the strontium platinum titanium oxide Sr<sub>4</sub>PtTi<sub>3</sub>O<sub>12</sub> (P4/m) (300 K) was studied in DFT-r2SCAN, where its frequency below which heat is carried (50%) equals 154 cm-1 and its frequency below which heat is carried (90%) equals 346 cm-1.

Within DFT-r2SCAN, CaBi2O6 (P-31m) (at 300 K) is found to have a frequency below which heat is carried (50%) of 64 cm-1 and a frequency below which heat is carried (90%) of 183 cm-1.

AlCr4S8 (F-43m) (at 600 K) was studied in DFT-r2SCAN, where its frequency below which heat is carried (50%) equals 60 cm-1 and its frequency below which heat is carried (90%) equals 164 cm-1.

the yttrium indium sulfide YIn<sub>3</sub>S<sub>6</sub> (P2<sub>1</sub>/m) (600 K) was studied in DFT-r2SCAN, where its frequency below which heat is carried (50%) equals 38 cm-1 and its frequency below which heat is carried (90%) equals 127 cm-1.